First-principles data

Task: estimate the r2SCAN result for hydrogen-occupied oxygen vacancy (one H) in a-In-Ga-Zn-O, metal atomic ratio In:Ga:Zn = 2:1:2 (charge: -1, H–Zn bonds: 1.70 Å and 1.71 Å, nearest O to H: 2.62 Å) (remark: a learned potential made the glass; this method's wavenumbers just missed their lab check).
Answer: highest-frequency H vibrational mode (harmonic) 1464 1/cm and H Bader charge -0.47 e

Task: estimate the r2SCAN result for interstitial H in amorphous In-Ga-Zn oxide (In:Ga:Zn = 5:1:6) (charge -1, with H bonded to In at 1.87 Å, In at 1.90 Å, and 2.52 Å from the nearest O) (remark: a learned potential made the glass; this method's wavenumbers just missed their lab check).
Answer: highest-frequency H vibrational mode (harmonic) 1676 1/cm and H Bader charge -0.47 e

Q: What does r2SCAN give for an O vacancy holding one H in amorphous In-Ga-Zn oxide (In:Ga:Zn = 3:2:1) (charge +1, with H bonded to Ga at 1.57 Å, Ga at 2.02 Å, and 2.36 Å from the nearest O) (remark: a learned potential made the glass; this method's wavenumbers just missed their lab check)?
A: The highest-frequency H vibrational mode (harmonic) is 1855 1/cm and the H Bader charge is -0.42 e.

Q: What does r2SCAN give for hydrogen interstitial (H_i) in amorphous In-Zn oxide with In:Zn = 2:1 (total charge -1, r(H–In) = 1.81 Å, r(H–Zn) = 2.19 Å, r(H···O) = 2.47 Å to the nearest O) (remark: a learned potential made the glass; this method's wavenumbers just missed their lab check)?
A: The highest-frequency H vibrational mode (harmonic) is 1539 1/cm and the H Bader charge is -0.45 e.

Q: What does r2SCAN give for hydrogen-occupied oxygen vacancy (one H) in a-In-Ga-Zn-O, metal atomic ratio In:Ga:Zn = 4:2:3 (charge state +1, H–Zn bonds 1.82 and 1.82 Å, H–In bond 2.13 Å, shortest H–O distance 2.67 Å) (remark: a learned potential made the glass; this method's wavenumbers just missed their lab check)?
A: The highest-frequency H vibrational mode (harmonic) is 1139 1/cm and the H Bader charge is -0.49 e.

Q: What does r2SCAN give for hydrogen-occupied oxygen vacancy (one H) in a-In-Ga-Zn-O, metal atomic ratio In:Ga:Zn = 1:3:2 (total charge -1, r(H–Zn) = 1.86 Å, r(H–In) = 1.89 Å, r(H···O) = 2.38 Å to the nearest O) (remark: a learned potential made the glass; this method's wavenumbers just missed their lab check)?
A: The highest-frequency H vibrational mode (harmonic) is 1346 1/cm and the H Bader charge is -0.48 e.

Task: estimate the r2SCAN result for O-site H (H_O) in a low-density amorphous InGaZnO4 model (5.24 g/cm³) (charge: +1, H–Ga bonds: 1.64 Å and 1.80 Å, nearest O to H: 2.67 Å) (remark: a learned potential made the glass; this method's wavenumbers just missed their lab check).
Answer: highest-frequency H vibrational mode (harmonic) 1627 1/cm and H Bader charge -0.45 e

Task: estimate the r2SCAN result for a single H trapped at an O vacancy in amorphous In–Zn–O with an In:Zn cation ratio of 5:1 (charge: -1, H–In bonds: 1.84 Å and 2.18 Å, nearest O to H: 2.62 Å) (remark: a learned potential made the glass; this method's wavenumbers just missed their lab check).
Answer: highest-frequency H vibrational mode (harmonic) 1438 1/cm and H Bader charge -0.49 e